With hybrid DFT (HSE06), we obtain for a W-on-Nb substitution in B-niobium(V) oxide (remark: a lower state may be missing) an emission width at 300 K (hole capture at charge 0) of 0.69 eV. Calculations on a defect pair of an O-site vacancy and a N-on-O substitution in baddeleyite-type hafnia (ground-state configuration along the migration path) with hybrid DFT (HSE06) (remark: a rival form or path lies close; not checked against measurements) yield a lowest principal value of the elastic dipole (positive if it expands the crystal) (charge +1, Fermi level at the valence band top) of -3.4 eV, a middle principal value of the elastic dipole (positive if it expands the crystal) (charge +1, Fermi level at the valence band top) of 2.1 eV and a highest principal value of the elastic dipole (positive if it expands the crystal) (charge +1, Fermi level at the valence band top) of 3.6 eV. With r2SCAN+rVV10//rev-vdW-DF2, we obtain for cyclo[C(CH₂CH₃)(SiCl₃)CHCHCHCH]* → cyclo[C(CH₂CH₃)(SiCl₂)CHCHCHCH]* + Cl* on Si-terminated IrSi(011) (b < a < c) (remark: not checked against measurements) a reaction energy (each species adsorbed separately) of -1.98 eV. With harmonic transition-state theory on r2SCAN+rVV10//rev-vdW-DF2, we obtain for the surface reaction TiF₄* + AlCl₃* → AlCl₃F* + TiF₃* on the Al-terminated γ-TiAl(110) surface (remark: the same calculation in rev-vdW-DF2 missed its lab check on barriers; the slab's lower magnetic state isn't used) a log10 of the forward rate constant in s⁻¹ (200 °C, per site at unit coverages) of 3.0, a log10 of the forward rate constant in s⁻¹ (300 °C, per site at unit coverages) of 4.7 and a log10 of the forward rate constant in s⁻¹ (400 °C, per site at unit coverages) of 5.9. Calculations on gaseous SiCpF2⁺ (singlet, rearranged, cation of: (cyclopentadienyl)difluorosilicon) with ωB97X-D3(BJ) yield a shortest Si-C distance of 1.890 Å and a shortest Si-F distance of 1.554 Å. With r2SCAN+rVV10, we obtain for Sb-doped tetragonal (P42/nmc) Hf₀.₅Zr₀.₅O₂ with Sb on 12.5% of cation sites and compensating vacancies on 3.12% of O sites (zero external stress, random alloy modelled by one Hf₁₄Zr₁₄Sb₄O₆₂ SQS) (remark: the tetragonal cell is distorted, and is tetragonal only on average) an effective coordination number of O of 3.2 and a mean bond length of O of 2.134 Å. Calculations on an inhibitor layer of 1-hexyne (bound by BuCCH → C6H9* + ½ H2) on bare Mo(110) surface (surface cell area 1.54 nm²) with rev-vdW-DF2//r2SCAN+rVV10 (remark: r2SCAN+rVV10 missed its lab check on layers' densities and losses) yield a reaction energy per added molecule (from 0 to 0.7 per nm²) of -3.68 eV, a reaction energy per added molecule (from 0.7 to 1.3 per nm²) of -3.71 eV, a reaction energy per added molecule (from 1.3 to 2 per nm²) of -3.62 eV, a reaction energy per added molecule (from 2 to 2.6 per nm²) of -3.50 eV, a reaction energy per added molecule (from 2.6 to 3.3 per nm²) of -3.31 eV and a reaction energy per added molecule (from 3.3 to 3.9 per nm²) of -3.20 eV. With hybrid DFT (HSE06), we obtain for a Sc-on-C substitution in 4H-silicon carbide (Wyckoff 2b site, 4-fold coordinated by Si, mean neighbour distance 1.88 Å) (remark: less sure for a partly filled d or f shell; a lower state may be missing; the host's gap may be too narrow; not checked against measurements) a transition level above valence band (+3/+2) of 0.50 eV, a transition level below conduction band (+3/+2) of 2.64 eV, a transition level above valence band (+2/+1) of 0.95 eV and a transition level below conduction band (+2/+1) of 2.19 eV. Calculations on an isolated neutral H–Sb atom pair (lowest-energy state found, with respect to the isolated atoms) with scalar-relativistic r2SCAN (remark: not checked against measurements) yield an interaction energy (0.25 Å apart) of 675.3 eV, an interaction energy (0.3 Å apart) of 456.5 eV, an interaction energy (0.35 Å apart) of 316.0 eV, an interaction energy (0.4 Å apart) of 223.8 eV, an interaction energy (0.45 Å apart) of 162.5 eV and an interaction energy (0.5 Å apart) of 120.8 eV. Calculations on wurtzite AlN with Mg on 8.33% of the cation sites and Hf on 8.33% of the cation sites ((0001) film at -2% biaxial strain, one quasi-random Al40Mg4Hf4N48 cell, single domain) with DFT (PBEsol) (remark: not checked against measurements) yield a piezoelectric constant e33 of 1.54 C/m², a piezoelectric constant e31 of -0.78 C/m², a piezoelectric constant e15 of -0.48 C/m² and a piezoelectric constant e31,f of a clamped film of -1.33 C/m². Calculations on BH overlayer on W(110) (supercell area of 1.14 nm²) with rev-vdW-DF2 yield a work function (20.2 per nm²) of 4.77 eV, a mean Bader charge per adsorbate (20.2 per nm²) of -0.30 e, a work function (23.7 per nm²) of 4.83 eV and a mean Bader charge per adsorbate (23.7 per nm²) of -0.25 e. Calculations on a T-phase (P42/nmc) ZrO₂ (110) film with 2 layers of metal ions and vacuum on both sides (each surface loses 2 O per 26 Å² cell and gains 2 F per O lost, hkl referred to a 3.6 × 3.6 × 5.2 Å cell) with r2SCAN+rVV10 (remark: not checked against measurements; the film left that phase as it relaxed, and what it became depends on the search) yield a mean bond length of F bound to 2 cations (at the surface) of 2.12 Å, a mean Bader charge of F bound to 2 cations (at the surface) of -0.75 e, a mean bond length of O bound to 3 cations (at the surface) of 2.08 Å and a mean Bader charge of O bound to 3 cations (at the surface) of -1.29 e. With HSE06-D3//r2SCAN+rVV10, we obtain for Hf(OMe)4 adsorbed on hydroxylated α-Al2O3(0001), with 15.3 bridging OH per nm² (intact molecule, surface coverage 0.73 nm^-2) (remark: not checked against measurements; counts from the monomer, though the vapour can be largely dimers) an adsorption energy (negative if bound) of -1.86 eV. With detailed balance with unit sticking on r2SCAN+rVV10//rev-vdW-DF2, we obtain for TiCl₄ on the N/Ti-terminated (100) surface of TiN (remark: the same calculation in rev-vdW-DF2 missed its lab check on binding energies) a log10 of the desorption rate constant in s⁻¹ (200 °C) of -27.7, a log10 of the desorption rate constant in s⁻¹ (300 °C) of -19.8 and a log10 of the desorption rate constant in s⁻¹ (400 °C) of -14.2. Calculations on the reaction O-H* + Si(nPr)(OMe)3 → O-Si(nPr)(OMe)2* + MeOH (Si(nPr)(OMe)3 = trimethoxy(propyl)silane) on amorphous Ta₂O₅ film surface with an areal OH density of 4.7/nm² (1.27 nm² slab cell, gas phase at 10 Pa) with transition-state theory on rev-vdW-DF2//r2SCAN+rVV10 (remark: not checked against measurements; one patch of a glass that a learned potential made; other bonds change too; the slab has a lower form) yield a Arrhenius activation energy of desorption of the gaseous product (250 °C) of 0.62 eV and a log10 of the rate constant of desorption of the gaseous product in s⁻¹ (250 °C) of 10.2. With HSE06-D3(BJ)//r2SCAN+rVV10, we obtain for the etch step (*Si)3Si• + HCl(g) → (*Si)3SiCl + H(g) (the dangling bond taking Cl from HCl) on (111) surface of silicon with every outermost atom terminated by a single hydrogen atom (cell area 1.15 nm²) (remark: its k-points omit Γ, so the gap may be too wide) a lowest unoccupied level of the slab (after the step, with any gaseous product gone, relative to vacuum) of -3.65 eV. With TASK on r2SCAN geometries, we obtain for diamond (Fd-3m) with N on 1.56% of the C sites (2.8×10²¹ cm⁻³) (periodic array of neutral dopants, at the undoped r2SCAN lattice, site symmetry 3m, no spin-orbit coupling) (remark: not checked against measurements; other states lie between the host-like edges) a theoretical change in the band gap on doping (between the host-like band edges) of -0.054 eV. Calculations on As on Ga's site at the inversion domain boundary of the type IDB* on (10-10) in GaN in P63mc (charge 0) with PBEsol on r2SCAN geometries (remark: not checked against measurements) yield a segregation energy (on the site nearest the fault plane, negative if bound) of -0.364 eV. Calculations on Ca on Zn's site at the coherent twin boundary on (111) in zinc selenide in F-43m, no. 216 (ortho-twin, in the 0 charge state) with HSE06 on r2SCAN geometries (remark: not checked against measurements) yield a segregation energy (on the site nearest the fault plane, negative if bound) of -0.028 eV and a segregation energy (on the lowest site near the fault, negative if bound) of -0.058 eV. Calculations on an O atom (bonded to 2 In, 1 Ga and 1 Zn; 3.73 Å from the defect) (the lower in shift of 2 such) at interstitial H (charge +1; as a hydroxyl; nearest metals Zn at 2.3 Å, Zn at 2.4 Å, In at 2.5 Å, Ga at 2.7 Å and Ga at 3.4 Å) in InGaZnO₄ in a low-density amorphous state at 5.53 g/cm³ with DFT (r2SCAN) (remark: not checked against measurements; a learned potential made the glass; without the cell's charged background, about 0.2 eV higher per unit of positive charge; with the core hole its sign may differ) yield an initial-state O 1s binding-energy shift (relative to its element's mean in the defect-free film) of 0.24 eV and an initial-state O 1s binding-energy shift (relative to the same atom without the defect) of 0.08 eV. With r2SCAN+rVV10, we obtain for the etch step (*O)SiF3 + CHF3(g) → *OCHF2 + SiF4(g) (CHF3 breaking the last Si-O back bond; once the site has reacted with 2 HF) on α-cristobalite SiO2(101) with 4.9 F per nm² (1.63 nm² cell) (remark: not checked against measurements) an adsorption energy before reaction (negative if bound) of -0.22 eV, a reaction energy (from the separated reactants to the separated products) of -0.05 eV, a reaction energy (from the separated reactants to the adsorbed products, before desorption) of -0.31 eV and a desorption energy of the gaseous product of 0.26 eV. With a mean-field microkinetic model on optB88-vdW//rev-vdW-DF2 (worse than guessing on published processes), we obtain for thermal ALD of Ir on Ir(111) from Ir(C2H4)2(acac), then chd (doses: 10 Pa for 2 s then 100 Pa for 10 s, with 5 s purges, acac: acetylacetonate, chd: 1,3-cyclohexadiene) (remark: this model missed its lab check; the model has no sink for the precursor's carbon, so any that stays limits growth; no growth of Ir, with solid C favoured; that may be false, as this functional puts deposition too far uphill; not yet steady) a net Ir growth per cycle (100 °C) of 0.083 atoms/nm². Calculations on one HCl molecule in porous organosilicate glass (SiCOH) with two methyl groups to three Si (modelled as Si27C18O45H54) (at one cell's bottleneck, centred 2.37 Å from the nearest atom of the undisturbed glass, closest contact H to H 2.27 Å) with transition-state theory on r2SCAN+rVV10 (remark: not checked against measurements; the glass is a bond-switching model; a lower path may be missing; uncertain by an order of magnitude or more; a real film may be far more permeable) yield a log10 of the permeability in mol/(m s Pa) (that cell's, dilute gas, 200 °C) of -11.2 and a log10 of the permeability in mol/(m s Pa) (that cell's, dilute gas, 400 °C) of -11.7. Calculations on the model's 24 Al atoms bonded to four O in the amorphous Al2O3 in a stack of a-Al₂O₃ on SnO(001) with PBEsol on HSE06+D3(BJ) geometries (remark: atoms' shifts narrowly missed their lab check; one small model of the interface; the frozen core made Al's shifts 12% off in test molecules) yield a mean initial-state Al 2p binding-energy shift (relative to the mean line inside the amorphous Al2O3) of -0.24 eV, a lowest initial-state Al 2p binding-energy shift (relative to the mean line inside the amorphous Al2O3) of -1.02 eV and a highest initial-state Al 2p binding-energy shift (relative to the mean line inside the amorphous Al2O3) of 0.27 eV. Calculations on the reaction CH3CHCO* + O* → CH2CHCO* + OH* on Co(0001) with r2SCAN+rVV10//rev-vdW-DF2 (remark: not checked against measurements) yield a reaction energy (each species adsorbed separately) of -0.37 eV. With PBEsol ΔSCF on r2SCAN geometries, we obtain for an O atom (bonded to 4 Hf at 2.06 to 2.33 Å; 3.9 Å into the monoclinic HfO2(001) from the electrode's outer plane) in a stack of Ti₃AlC(001)/m-HfO₂(001)/Ti₃AlC(001) stack (remark: atoms' shifts narrowly missed their lab check; one small model of the interface; the stack's own moments are left out; the oxide's binding energies are probably too high) a core-level O 1s binding energy (from the Fermi level, calibrated to one measured line) of 531.92 eV. Calculations on the etch step *OH + *OH → *O + H2O(g) (H2O forming from OH and a neighbouring OH; once the site has reacted with 2 HF) on adsorbate-free MgO(100) (cell area 1.41 nm²) with r2SCAN+rVV10 (remark: the initial surface may have a lower form) yield a highest occupied level of the slab (before the step, relative to vacuum) of -6.49 eV and a lowest unoccupied level of the slab (before the step, relative to vacuum) of -2.31 eV. With r2SCAN+rVV10, we obtain for a single Si adatom on Ru(0001) (remark: not checked against measurements) an adsorption energy from the free atom (negative if bound) of -5.896 eV. Calculations on vacancy-compensated Sc-doped Pca2₁ Hf₀.₅Zr₀.₅O₂, Sc on 6.25% of cation sites and vacancies on 1.56% of O sites (ε = -2% (biaxial), (001) film, Hf₁₅Zr₁₅Sc₂O₆₃ SQS supercell, uniform P reversal, spacer and polar layers trading places) with HSE06 on r2SCAN+rVV10 geometries yield a theoretical band gap (at the transition state) of 5.41 eV. With optB88-vdW//rev-vdW-DF2, we obtain for the reaction TaI₅* + AlH₃* → AlH₃I* + TaI₄* on the Al-terminated Al₃Ta(110) surface (remark: the same calculation in rev-vdW-DF2 missed its lab check; further bonds break past the saddle) an activation barrier from the separately adsorbed reactants of 0.51 eV. With LC-ωPBE-D3(BJ)/SMD//B3LYP-D4, we obtain for the hydrolytic cleavage of Si–H by liquid water in the Si(SiH₃)(SnH₃)(OH)–H cluster representing SiGeSn (3 additional explicit water molecules, pure water, direct pathway without an adduct) (remark: this method missed its lab check) a Gibbs energy barrier at 25 °C (largest rise from the reactants or any minimum reached first) of 113.2 kJ/mol and a log10 of the Eyring rate per bond in s⁻¹ (25 °C, in pure water) of -7.0. With PBE0-D3(BJ), we obtain for the gas-phase reaction ReCl6 → ReCl5 + Cl (remark: spin-orbit coupling is treated only roughly) a Re-Cl distance to the leaving ligand in the reactant of 2.269 Å, a total Wiberg-Mayer bond order to the leaving ligand of 0.88, a relaxed force constant of the bond that breaks of 191 N/m, a Bader charge on the leaving ligand in the reactant of -0.37 e and an electronic dissociation energy to unrelaxed fragments of 219 kJ/mol.